Calculated properties

Formula; System; Method; Remark; Result
hydroxylated wurtzite ZnO(0001), with 5.6 bridging OH per nm²; "C atom (in C2H5OZn; bonded to 3 H and C) of the adsorbed product of the step O-ZnEt* + N2O → O-Zn(OEt)* + N2 (earlier: ZnEt2 binds at O-H and loses Et as C2H6), coverage 0.92 per nm²"; r2SCAN+rVV10; "the slab has an unscreened polarization field; the product may have lower forms"; "shortest C–H bond length 1.09 angstrom; longest C-H bond distance 1.10 angstrom; interatomic distance between bonded C atoms 1.53 angstrom; Δz above the uppermost heavy atom of the adsorbate-free surface 1.8 angstrom"
wurtzite BeO; Be-site vacancy, net spin moment: 2 μB for charge 0, 1 μB for charge -1; DD-r2SCAN; such values missed their lab check; "PL band width W(0 K) for electron capture by the 0 state 0.85 eV; photoluminescence linewidth at 0 K for recombination of a valence-band hole with the defect in charge state -1 0.81 eV"
corundum (Al2O3); Hf–vacancy defect pair (Hf_{Al}–V_{Al}), charge -1, spin 1/2, about C1 symmetry, nucleus: O with 4 Al at 1.86 to 2.02 Å, 2.5 Å from the atom with the most spin; HSE06; the sign means little, as η is near 1; "e²qQ/h for ¹⁷O 0.98 MHz; η_EFG 0.99"
CdTe (F-43m) with Li on 1.56% of the Cd sites (2.3×10²⁰ cm⁻³); periodic array of neutral dopants, at the undoped r2SCAN+rVV10 lattice; r²SCAN; not checked against measurements; spin–orbit coupling (SOC) contribution to the depth of EF below the valence band top for the pure host with rigid bands at the same hole density 0.075 eV
Si–F bond cleavage in Si(OH)3-F by H2O in aqueous solution; associative route in pure H₂O, 6 explicit waters in addition to the reactants; LC-ωPBE-D3(BJ)/SMD//B3LYP-D4; "this method missed its lab check; the change with temperature is unreliable"; "log10(k_Eyring/s⁻¹) per bond at 80 °C in pure water 1.6; log10(k_Eyring/s⁻¹) per bond at 160 °C in pure water 1.7"
thermal ALD of W on W(110) from WCl5, then O2, then NH3; doses: 10 Pa for 2 s then 100 Pa for 10 s then 100 Pa for 10 s, with 5 s purges; a mean-field microkinetic model on rev-vdW-DF2 (worse than guessing on published processes); "this model missed its lab check; saturation is unsure, as dense layers rebuild the surface; no growth of W, with solid W17O47 favoured; that may be false, as this functional puts deposition too far uphill"; "net number of W atoms deposited per unit area per cycle at 100 °C 0.00 atoms/nm²; net number of W atoms deposited per unit area per cycle at 200 °C 0.00 atoms/nm²; net number of W atoms deposited per unit area per cycle at 300 °C 0.00 atoms/nm²; net number of W atoms deposited per unit area per cycle at 400 °C 0.00 atoms/nm²"
reaction Ir(MeCp)(cod)* + O* → Ir(cyclo[CCH2CH2CHCHCH2CH2CH])(MeCp)* + OH* on Ir(211) precovered with 7.7 O per nm²; 1.82 nm² cell, cod: 1,5-cyclooctadiene; rev-vdW-DF2; "this method missed its lab check on clean surfaces' barriers; it binds differently on the clean surface; the clean surface's cell may differ in width"; change in apparent activation energy relative to the clean surface, both measured from the gas phase 3.19 eV
the gas-phase dissociative electron attachment e⁻ + CrO2(NEtMe)2 → CrO(NEtMe)2 + O⁻; -; B2GP-PLYP-D3(BJ)//ωB97X-D3(BJ); "not checked against measurements; the double hybrid and the other functionals disagree; spin-contaminated"; 0 K thermochemical threshold energy 5.38 eV
otherwise clean Si(001)-2×1, with its top layer of Ge; "band of the antisymmetric Ge-Si stretch of SiH bonded to two Ge and Si (mixed with the motion of the slab's own bonds; one mode per cell) at the reacting site after the step SiH2* → SiH* + H* (bridging neighbouring atoms of two dimers in one row (Ge and Ge)), simulation cell of 2.4 nm²"; rev-vdW-DF2; "not checked against measurements; the product may have lower forms"; per-cell infrared absorption intensity for light polarized normal to the surface 0.0 km/mol
clean Al(111); ordered monolayer of the alkyne C20H38 (R-C≡CH → RCC* + ½ H2, R = octadecyl), 4.15 molecules/nm², 2 per cell; rev-vdW-DF2; "this kind of calculation missed its lab check; such changes were mostly too negative; a thicker slab binds a little more weakly"; WF shift vs. uncoated substrate -1.04 eV
free-standing (-111) slab of monoclinic (P21/c) ZrO2 with 6 cation layers; 2 H2O per side, doping 2 Al_Zr and 1 V_O per 44 Å² cell, dopants in the cation layer under the surface one; LDA on r2SCAN+rVV10 geometries; the same calculation in r2SCAN+rVV10 missed its lab check; ΔE_seg vs. mid-slab site (< 0 if segregation is favored) -0.500 eV per Al
an N vacancy near the interface of SiO2 on GaN(1-100); 1.7 Å into the GaN from interface 1, at a site bonded to 4 Ga; HSE06; "one site in one model; the defect moves or rebonds away from this site; includes a wider rearrangement of the stack; its rebonding leaves an atom further out short of a bond; this method missed its lab check"; "Et − Ev (+3/+2), GaN 0.04 eV; E_CBM(GaN) − ε(+3/+2) 3.17 eV; +3/+2 CTL referenced to the VBM of amorphous SiO2 0.93 eV; CTL (+3/+2) depth below the a-SiO2 CBM 6.54 eV"
unpassivated clean InP(110) surface; "reaction Ga(C2H5)3(g) → Ga(C2H5)2* + C2H5* (dissociative adsorption; Ga(C2H5)2 goes to the P atom and C2H5 to the In atom) at two top atoms that face each other across a trough (bare In and bare P), surface supercell of 1.47 nm²"; transition-state theory on ωB97M-V//r2SCAN+rVV10; r2SCAN+rVV10 missed its lab check on barriers; "common logarithm of the rate constant in s⁻¹ for the adsorbed reactant to cross the barrier at 400 °C 12.0; common logarithm of the rate constant in s⁻¹ for the adsorbed reactant to cross the barrier at 550 °C 12.2; common logarithm of the rate constant in s⁻¹ for the adsorbed reactant to cross the barrier at 700 °C 12.3"
surface reaction MoCl5_ads → MoCl4_ads + Cl_ads on Mo(321) with 5.4 × 10¹⁴ cm⁻² of preadsorbed Al; A = 1.11 nm²; RPBE//rev-vdW-DF2; "it may split as it lands; the top lies below the separated reactants or products"; ETS − EIS, with the adsorbed reactant as initial state -0.05 eV
amorphous Ga-Zn oxide (Ga:Zn = 1:1); "O atom (bonded to 2 Ga and 1 Zn; 3.15 Å from the defect) at interstitial H (charge -1; as H on metal; nearest metals Zn at 1.7 Å, Zn at 1.8 Å, Ga at 3.0 Å, Ga at 3.1 Å and Ga at 3.1 Å)"; LAK on r2SCAN geometries; "such values missed their lab check; a learned potential made the glass; usually not the lowest form at this charge"; electric quadrupole coupling constant C_Q of the O-17 nucleus 4.56 MHz
reaction Rh(acac)(cod)(g) → Rh(s) + cod(g) + 4/5 Hacac(g) + 3/10 C2H2(g) + 2/5 CO(g); Hacac: acetylacetone (enol), acac: acetylacetonate, cod: 1,5-cyclooctadiene; optB88-vdW//rev-vdW-DF2; this method missed its lab check, putting depositions too far uphill; "reaction energy (electronic) 1.35 eV; ΔG_rxn (200 °C, each gas at 1 bar) -0.08 eV; ΔG_rxn (300 °C, each gas at 1 bar) -0.35 eV; ΔG_rxn (400 °C, each gas at 1 bar) -0.62 eV"